At the LAK on r2SCAN geometries level, In2O3 (Ia-3) with Zr on 6.25% of the In sites (1.9×10²¹ cm⁻³) (periodic array of neutral dopants, site beside 6 O, at the undoped r2SCAN lattice, site symmetry 2, no spin-orbit coupling) (remark: the same calculation in HSE06 missed its lab check; another form is close in energy, and other methods may prefer it) shows a computed band gap change of the undoped host at the same electron concentration in a jellium background of -0.014 eV, a blue shift of the absorption edge of the undoped host at the same electron concentration in jellium of 1.671 eV, an electron effective mass from the plasma frequency (undoped host in jellium, same n) of 0.462 m_e and a bare plasma frequency ωp of the dopant-free host with equally many electrons in jellium of 2.39 eV.
According to RPBE//r2SCAN+rVV10, the reaction S-H* + Hf(NMe2)4 → S-Hf(NMe2)3* + HNMe2 (first ligand exchange) on zinc-blende ZnS(110), with one H2S for each top Zn, a third of them split into SH and H (slab model with a 1.22 nm² lateral cell) (remark: not checked against measurements; the reference surface relaxed to a lower form) has an adsorption energy prior to reaction, negative for binding of 0.81 eV, a reaction energy from separated reactants to separated products of -0.26 eV, an E_rxn at the most stable site found (separated products vs. separated reactants) of -0.42 eV, a reaction energy excluding product desorption (separated reactants to adsorbed products) of 0.40 eV and a ΔE_des of the gaseous product of -0.66 eV.
At the rev-vdW-DF2 level, the reaction MoCp(CO)2(NO)* → Mo(cyclo[CCHCHCHCH])(CO)2(NO)* + H* on Mo(110) precovered with 11.4 H per nm² (slab area 1.75 × 10⁻¹⁴ cm² per cell) (remark: this method missed its lab check on clean surfaces' barriers; the barrier may be too high, as the path starts above the reactants' lowest state) shows a transition-state level on the energy profile, with the gas-phase reactant as zero of -3.48 eV and a transition-state destabilization relative to the clean surface, both energies referenced to the gas (positive = less stable) of 0.66 eV.
At the RPBE//r2SCAN+rVV10 level, the etch step (*N)2(*NH)Zr(NH2) + HCl(g) → (*N)2(*NH)ZrCl + NH3(g) (HCl replacing NH2; Zr in place of the reacting Si atom; the site also has a dative bond to *NH) on (0001)-oriented β-Si3N4 covered by NH2 and NH species at respective areal densities of 6.0 and 6.0 per nm² (simulation box with 1.50 nm² in-plane area) (remark: r2SCAN+rVV10 missed its lab check on barriers; a barrierless path may exist; a higher saddle may lie on the way; the saddle covers only a later part of the step; the saddle covers only part of the step; the saddle may be that of another motion) shows a transition-state energy relative to the adsorbed products of 0.40 eV.
According to rev-vdW-DF2, adsorbed CCHC(CC)CHCHCC on Ru(0001) with preadsorbed O at 9.8 atoms/nm² (slab area 1.02 × 10⁻¹⁴ cm² per cell) (remark: this method missed its lab check on clean surfaces; the layer rearranges into a higher form than its reference, and a lower one may exist; an adsorbed state may be short-lived) has a formation energy referenced to gas-phase CH4 and H2 of 13.94 eV and a ΔE_ads relative to the clean surface (positive = weaker adsorption) of 4.08 eV.
At the ωB97M-V/SMD//B3LYP-D4 level, the first transition state in the aqueous cleavage of the Si-N bond of Si(NHSiH3)2F-NHSiH3 (a cluster model of silicon nitride) by two HF (3 further explicit waters, etchant at 1 mol/L, its parts already together, associative path; at this point: Si-F forms) shows a Wiberg bond order between the central Si and the leaving N of 0.85, a net atomic charge of the silicon centre from intrinsic atomic orbitals of 1.87 e, an IAO-derived partial atomic charge on the N being displaced of -1.19 e and a forming-bond Si–F Wiberg index of 0.06.
At the r2SCAN+rVV10 level, the reaction La-O + H2O → La-OH + H-O of one molecule with one La-O bond in amorphous La2Si2O7 (at one 2.51 Å bond picked as typical, with the attacked La bonded to 7 O, and the leaving O to 1 Si and 2 La at angles of 97° and 136° to the bond) (remark: this method missed its lab check on reaction energies; a learned potential made the glass; other bonds change too; the search is unsure in glasses with a metal) shows a Gibbs free energy of reaction at 25 °C with each gas at 1 bar of 0.67 eV, a Gibbs free energy of reaction at 400 °C with each gas at 1 bar of 1.30 eV and a Gibbs free energy of reaction at 900 °C with each gas at 1 bar of 2.10 eV.
At the PBE0-D3(BJ)//ωB97X-D3(BJ) level, e + LaCl3(AsH3) → Cl + LaCl2(AsH3)+ + 2e (dissociative ionization, gas phase) (remark: not checked against measurements) shows a reaction threshold energy from thermochemistry at 0 K of 10.74 eV.